1. LaF$_3$ [P6$_3$/mmc]: QSGW theoretical energy band gap 12.8 eV; vs lab value: LaF3 (P-3c1): band gap = 10.0 eV (approximate)
2. CuZn$_4$O$_5$ [Immm]: PBEsol net magnetization 0.1 μ_B/atom
3. Co$_2$Ga$_2$Se$_5$ [P$\bar{3}$m1], at 1.5 GPa: optB88-vdW degree of spin polarisation around E$_F$ 56.36 %, largest on-site spin moment 1.010 Bohr magnetons
4. Pb$_2$H$_3$Cl [P$\bar{3}$m1]: HSE06+BSE median ħω of optical transitions 3.876 eV
5. La$_2$Rh$_2$PdSi$_3$ [Amm2]: PBEsol formation energy -1.1 eV atom⁻¹
6. Sr$_2$Ti$_2$Sb$_2$OF$_2$ [I4/mmm]: r2SCAN D(E) averaged from about 0.2 eV below to about 0.2 eV above E$_F$ 0.406 states/eV per atom
7. CaNiSn [P4/nmm], +1% uniaxial strain along [001]: r2SCAN a-axis length 4.440 Å, length of lattice vector c 6.872 Å, theoretical density 5.332 g/cm^3, average nearest-neighbour interatomic distance 2.746 Å, minimum distance from Ca to its nearest neighbors 3.078 Å, longest Ca–neighbour distance in the first coordination sphere 3.446 Å
8. Al$_2$SeS [P$\bar{3}$m1]: HSE06@PBE theoretical energy band gap 2.0 eV
9. Ba$_3$Sc$_2$Cu$_2$O$_5$S$_2$ [I4/mmm], +1% biaxial strain in the (110) plane: PBEsol V/N 16 Å3/atom
10. BaSr$_3$Au$_4$Si$_4$ [C2/m]: LDA formation energy -0.7 eV atom⁻¹
11. Sc$_2$O$_3$ [Pbcn], on the lattice of In2O3: PBE0 theoretical minimum direct band gap 6.060 eV; vs lab value: unstrained Sc2O3 (Ia-3): band gap = 6.0 eV (approximate)
12. La$_3$Al$_4$Ge$_2$ [C2/m]: OFR2 D(E) averaged from about 0.2 eV below to about 0.2 eV above E$_F$ 0.379 states/eV per atom